BaCa5Sr3Mg3 (Cmm2) by PET-MAD-S 1.6 (machine-learned potential) → transverse elastic wave velocity in the polycrystal 2.058 km s⁻¹, Debye temperature (elastic) 195.4 K
Ba2La2O5 (C2/m) by DFT-PBEsol → transverse elastic wave velocity in the polycrystal 2.332 km s⁻¹, Debye temperature (elastic) 291.6 K